Computed values

[r2SCAN with a full core hole] a-InGaZnO4 obtained at a quenching rate of 270 K ps⁻¹, O atom (neighbours Ga at 1.86 Å (which has 4 O), Zn at 1.96 Å (5 O), In at 2.22 Å (6 O), In at 2.30 Å (5 O); 1.55 Å from the defect) at an O vacancy (charge +2; the missing O was bonded to 3 In and 1 Zn; nearest metals In at 1.8 Å, Zn at 2.2 Å, In at 2.4 Å, In at 2.6 Å and Zn at 3.3 Å), 1 eV broadening, energy scale calibrated to ZnO's measured peak (remark: such values missed their lab check; a learned potential made the glass; includes a lasting rearrangement of the glass): onset of the O K-edge absorption (where the cross-section reaches 0.25 Mb) = 532.22 eV, centroid of the O K-edge absorption (over 528 to 548 eV) = 538.61 eV, peak energy of the O K-edge absorption (1st of 2 peaks) = 534.2 eV, peak energy of the O K-edge absorption (2nd of 2 peaks) = 543.3 eV
[LAK with a full core hole on r2SCAN geometries] a-InGaZnO (In:Ga:Zn = 1:4:1), O atom (neighbours Ga at 1.85 Å (which has 4 O), In at 2.06 Å (4 O), Zn at 2.06 Å (4 O); 3.37 Å from the defect) at an O vacancy (charge +2; the missing O was bonded to 1 In, 1 Ga and 1 Zn; nearest metals Ga at 2.0 Å, Zn at 2.3 Å, In at 2.8 Å, Ga at 3.1 Å and Zn at 3.1 Å), 1 eV broadening, energy scale calibrated to ZnO's measured peak (remark: such values missed their lab check; a learned potential made the glass; includes a lasting rearrangement of the glass): onset of the O K-edge absorption (where the cross-section reaches 0.25 Mb) = 531.45 eV, centroid of the O K-edge absorption (over 528 to 548 eV) = 538.32 eV, peak energy of the O K-edge absorption (1st of 3 peaks) = 534.1 eV, peak energy of the O K-edge absorption (2nd of 3 peaks) = 536.6 eV, peak energy of the O K-edge absorption (3rd of 3 peaks) = 542.1 eV